Simulation summary

Q: What does SCC-DFTB+LJ (tight binding) give for a two-dimensional crystal of carbon (C) (remark: without LO-TO splitting)?
A: The highest Γ-point phonon frequency is 1778 1/cm.

Task: estimate the DFT-PBE result for Ti2W2NiCu3 in I4mm.
Answer: mean atomic volume 14.0 A^3/atom

Task: estimate the PBE+D3(BJ) result for Hf2SnSe6 in P-3m1.
Answer: enthalpy of formation -1.00 eV/atom

Task: estimate the PW91 result for ordered Hf0.5Ti0.5Si2 in Amm2.
Answer: calculated band-gap energy 0.00 eV

Task: estimate the MACE-MPA-0 (machine-learned potential) result for ZrMoN2 in P-3m1.
Answer: c44 124.0 GPa, Poisson's ratio (Hill) 0.323, longitudinal wave velocity of the polycrystalline aggregate 7.327 km s⁻¹, transverse sound velocity vt of the polycrystalline aggregate 3.748 km s⁻¹ and Debye temperature (elastic) 555.3 K

Task: estimate the DFT-PBEsol result for Cd2MgF6 in P-3m1 (remark: doubtful).
Answer: harmonic average of the effective mass of holes over crystal directions 7.682 m0

Task: estimate the DFT-PBEsol result for Co3PtSi4 in R3 (at 4 GPa).
Answer: a-axis length 6.314 Å, length of lattice vector c 7.843 Å, mass per unit volume 8.909 g/cm3, ⟨dNN⟩ 2.331 Å and Pt-site bond length averaged over the 13 nearest neighbours 2.597 Å

Q: What does DFT-PBEsol give for indium phosphide (InP) (-1% biaxial strain in the (001) plane)?
A: The calculated band-gap energy is 0.40 eV.
Experimentally, unstrained InP (F-43m) has a band gap of 1.34 eV (298 K).

Task: estimate the PET-OMat-S (machine-learned potential) result for AlBiFe2O6 in R3.
Answer: mean atomic volume 11.4 A^3/atom

Q: What does DFT-r2SCAN give for Ga2AlPAs2 in P3m1?
A: The a-axis length is 3.961 Å, the length of lattice vector c is 9.700 Å, the mass per unit volume is 4.375 g/cm3, the ⟨dNN⟩ is 2.410 Å, the shortest Ga–X distance (X in the first shell) is 2.373 Å and the maximum first-shell Ga–neighbour separation r_max is 2.447 Å.

Task: estimate the PET-OMAD-S (machine-learned potential) result for Cs2LiAlI6 in P4/mmm.
Answer: mean atomic volume 38.3 A^3/atom

Task: estimate the PET-OMat-S+D3(BJ) (machine-learned potential) result for WMoS2Se2 in P3m1 (-1% biaxial strain in the (0001) plane).
Answer: mean atomic volume 18.3 A^3/atom

Task: estimate the PET-MAD-S 1.6+D3(BJ) (machine-learned potential) result for rock-salt magnesium sulfide in Fm-3m.
Answer: G_VRH 58.33 GPa, VRH-averaged elastic modulus E 142.5 GPa, Poisson's ratio (Hill) 0.222, longitudinal wave velocity of the polycrystalline aggregate 7.770 km s⁻¹, transverse sound velocity vt of the polycrystalline aggregate 4.647 km s⁻¹ and Debye temperature (elastic) 591.7 K

Q: What does PBEsol+D3(BJ) give for Hg2BiBr in R-3m?
A: The DOS within ~0.2 eV of EF is 0.461 states/eV per atom and the average electron speed at the Fermi level is 5.867 10⁵ m/s.

Q: What does PBE+D3(BJ) give for BiTaCl8 in P2?
A: The enthalpy of formation is -1.28 eV/atom.

Q: What does DFT-r2SCAN give for Lu2AgTl in Fm-3m (at 1.5 GPa)?
A: The mean atomic volume is 23.4 A^3/atom.

Task: estimate the LAK result for Ru3Ir in Pmm2.
Answer: DOS within ~0.2 eV of EF 0.820 states/eV per atom

Task: estimate the DFT-PBEsol result for rutile molybdenum dioxide in P4_2/mnm (+3.6% uniaxial strain along [001]) (remark: doubtful).
Answer: DOS within ~0.2 eV of EF 0.292 states/eV per atom and spin polarisation in the vicinity of the Fermi level 57.24 %

Task: estimate the GFN1-xTB (tight binding) result for GeSiC in Imm2 (+1% biaxial strain in the (001) plane).
Answer: mean atomic volume 15.6 A^3/atom

Task: estimate the DFT-PBEsol result for thortveitite-type indium disilicate (+2.4% uniaxial strain along [100], other dimensions held).
Answer: ⟨dNN⟩ 1.732 Å, shortest Si–X distance (X in the first shell) 1.630 Å and maximum first-shell Si–neighbour separation r_max 1.650 Å

Q: What does DFT (LDA) give for KSc2AgO4 in C2/m?
A: The me* is 0.54 m0.

Q: What does DFT (LDA) give for MoSSe in P-6m2?
A: The harmonic average of the effective mass of holes over crystal directions is 0.787 m0.

Task: estimate the r2SCAN+rVV10 result for InBiGaAlSb4 in Aem2.
Answer: DOS within ~0.4 eV of EF 0.203 states/eV per atom

Q: What does DFT-PBE give for Cr3Mn3Zn2C2 in P-4m2?
A: The mean atomic volume is 11.6 A^3/atom.

Q: What does DFT-PBE give for a two-dimensional crystal of InSb3Se2Te4 (on the lattice of BiSb3Se2Te4)?
A: The calculated band-gap energy is 0.49 eV.

Task: estimate the DFT-PBE result for InAlO3 in Pm-3m (at 6 GPa).
Answer: calculated band-gap energy 0.00 eV

Q: What does DFT-PBEsol give for TaSi4C5 in P3m1?
A: The DOS within ~0.2 eV of EF is 0.267 states/eV per atom.

Task: estimate the DFT-PBEsol result for Mo6RuNi in Pm-3 (-4.5% uniaxial strain along [001]).
Answer: mass per unit volume 10.69 g/cm3, ⟨dNN⟩ 2.474 Å, shortest Mo–X distance (X in the first shell) 2.326 Å, maximum first-shell Mo–neighbour separation r_max 3.006 Å and mean strain normal to the load axis 1.224 %

Task: estimate the DFT-PBEsol result for strontium nitride iodide (Sr2NI) in R-3m.
Answer: calculated band-gap energy 1.69 eV

Q: What does MACE-MPA-0 (machine-learned potential) give for ordered Mg0.4Zn0.6O in R3m (-2% biaxial strain in the (10-10) plane)?
A: The mean atomic volume is 12.1 A^3/atom.

Task: estimate the DFT-PBEsol result for sodium bifluoride (NaHF2) in R-3m (-3.6% uniaxial strain along [0001]) (remark: doubtful; without LO-TO splitting).
Answer: highest Γ-point phonon frequency 1892 1/cm
Experimentally, unstrained NaHF2 (R-3m) has a highest zone-centre phonon of 1500 cm⁻¹ (A2u, HF2 asymmetric stretch, broad band, vibrational and neutron spectroscopy).

Task: estimate the DFT-PBEsol result for Nb3CrN4 in Imm2.
Answer: maximum first-shell Nb–neighbour separation r_max 2.243 Å